{"formula": "α-gadolinium", "case": "(0001) surface plane, slab: large", "xc": "DFT (r2SCAN)", "adsorption energy of H by r2SCAN [eV]": -1.03, "adsorption energy of N by r2SCAN [eV]": -2.91, "adsorption energy of H less that of N by r2SCAN [eV]": 1.877}
{"formula": "Er1 Sb1 Ti1", "sg": "I4/mmm", "case": "(001) surface plane", "xc": "DFT (r2SCAN)", "adsorption energy of H by r2SCAN [eV]": -0.37}
{"formula": "B4 Mn3 Mo1", "sg": "Pm", "case": "(210) surface plane, slab: large", "xc": "DFT (r2SCAN)", "adsorption energy of H by r2SCAN [eV]": -0.60, "adsorption energy of OH by r2SCAN [eV]": -0.851, "adsorption energy of H less that of OH by r2SCAN [eV]": 0.25}
{"formula": "L21 Ni₂CuSb", "case": "(110) surface plane", "xc": "DFT (r2SCAN)", "adsorption energy of H by r2SCAN [eV]": -0.641}
{"formula": "MgPd2Si", "sg": "Pnma", "case": "(011) surface, slab: large", "xc": "DFT (r2SCAN)", "adsorption energy of H by r2SCAN [eV]": -0.20, "adsorption energy of S by r2SCAN [eV]": -1.30, "adsorption energy of H less that of S by r2SCAN [eV]": 1.10}
{"formula": "Hf1 Ni2 Si1", "sg": "Pnma", "case": "(101) surface plane, slab: large", "xc": "DFT (r2SCAN)", "adsorption energy of H by r2SCAN [eV]": -0.71, "adsorption energy of S by r2SCAN [eV]": -2.792, "adsorption energy of H less that of S by r2SCAN [eV]": 2.08}
{"formula": "Hf1 Sb1 Sc1", "sg": "P4/nmm", "case": "(001) surface plane", "xc": "DFT (r2SCAN)", "adsorption energy of H by r2SCAN [eV]": 0.03}
{"formula": "B1 Re1 Ti1", "sg": "P6̄2m", "case": "(101̄0) surface plane, slab: large", "xc": "DFT (r2SCAN)", "adsorption energy of H by r2SCAN [eV]": -1.25, "adsorption energy of N by r2SCAN [eV]": -2.24, "adsorption energy of H less that of N by r2SCAN [eV]": 0.985}